DFT results

Crystal; Case; Method; Remark; Smallest-magnitude principal value of the ⁶⁹Ga hyperfine tensor [MHz]; ⁶⁹Ga A-tensor eigenvalue of intermediate magnitude [MHz]; ⁶⁹Ga principal hyperfine coupling constant (largest in magnitude) [MHz]
wurtzite GaN; Fe-Zn pair (Fe_Ga–Zn_Ga), charge -1, spin 5/2, about Cs symmetry, nucleus: Ga with 4 N at 1.94 to 1.95 Å, 3.19 Å from the atom with the most spin, mean of 2 alike, the lower in isotropic coupling's size of 2 such; HSE06 hybrid DFT; the isotropic part lacks core polarization; 4.66; 5.46; 7.59